DFT results

a (100) superlattice of anatase TiO2 and SiO2, 2 and 1 cation planes in turn, stress-free, space group P1, the ideal anatase cell's axes, single domain at 0 K and fixed strain
functional: r2SCAN+rVV10 with PBEsol's Born charges and ε∞
remark: this method missed its lab check
⟨εs⟩: 27.2
out-of-plane static dielectric constant: 27.0
static dielectric constant along a: 27.0
static relative permittivity along the b axis: 33.6
c-axis static κ: 21.1

polar Pca2₁ HfO2 with cation-site fractions of 6.25% Sr and 12.5% Nb, σ = 0, single SQS configuration, Hf26Nb4Sr2O64
functional: r2SCAN+rVV10
average clamped static dielectric constant: 25.1
static k value along the long a-axis at fixed strain: 21.1
b-axis static k value at fixed strain: 28.7
static dielectric tensor component ε33 at fixed strain, with 3 along the polar axis c: 25.3

(La, Ga) co-substituted perovskite BaTiO3 (2 La on Ba sites and 2 Ga on Ti sites per 8 formula units), one SQS configuration, stress-free cell, SG Cm, axes ordered a ≤ b ≤ c (pseudocubic), single domain, 0 K, fixed strain
functional: r2SCAN+rVV10 with PBEsol's Born charges and ε∞
remark: this method missed its lab check; the cell is polar, so this may be a frozen ferroelectric's response
⟨εs⟩: 117
static dielectric constant along a: 225
static relative permittivity along the b axis: 63.8
c-axis static κ: 63.8

anatase TiO2 with 4 Zn for Ti and 8 Sb for Ti in 12 formula units, lowest arrangement found, stress-free, space group Cm, the ideal anatase cell's axes a ≤ b, single domain at 0 K and fixed strain
functional: LDA
remark: the same calculation in r2SCAN+rVV10 missed its lab check; the gap is narrow, which makes responses unsure
⟨εs⟩: 10.9
static dielectric constant along a: 11.4
static relative permittivity along the b axis: 11.5
c-axis static κ: 9.66

polar orthorhombic (Pca21) HfO2 with Sr on 3.12% of the cation sites, compensating vacancies on 1.56% of the O sites and uncompensated vacancies on 1.56% of the O sites, stress-free, one quasi-random Hf31SrO62 cell
functional: r2SCAN+rVV10
remark: not checked against measurements
average clamped static dielectric constant: 21.2
mean electronic dielectric constant: 4.83
static k value along the long a-axis at fixed strain: 18.9
b-axis static k value at fixed strain: 22.4
static dielectric tensor component ε33 at fixed strain, with 3 along the polar axis c: 22.2

Hf0.75Zr0.25O2:Y (Pca2₁, 12.5% cation-site substitution, 3.12% of O sites vacant for charge balance), σ = 0, single SQS configuration, Hf21Zr7Y4O62
functional: HSE06
average clamped static dielectric constant: 22.7
static k value along the long a-axis at fixed strain: 19.4
b-axis static k value at fixed strain: 22.8
static dielectric tensor component ε33 at fixed strain, with 3 along the polar axis c: 26.0

anatase-phase TiO2 in which 1 In and 1 P replace Ti atoms in a cell of 16 formula units, minimum-energy configuration found, unstressed, SG Pm, ideal anatase axes a ≤ b, single-domain, T = 0 K, clamped strain
functional: PBEsol
remark: the same calculation in r2SCAN+rVV10 missed its lab check; the cell is polar, so this may be a frozen ferroelectric's response
⟨εs⟩: 58.3
static dielectric constant along a: 91.6
static relative permittivity along the b axis: 58.8
c-axis static κ: 24.4

perovskite SrTiO3 with 3 Nd for Sr and 3 Al for Ti in 8 formula units, one quasi-random cell, stress-free, space group P1, pseudocubic axes a ≤ b ≤ c, single domain at 0 K and fixed strain
functional: LDA
remark: the same calculation in r2SCAN+rVV10 missed its lab check; the cell is polar, so this may be a frozen ferroelectric's response; omits the quantum motion that keeps real SrTiO3 non-polar
⟨εs⟩: 68.3
static dielectric constant along a: 72.8
static relative permittivity along the b axis: 91.7
c-axis static κ: 40.3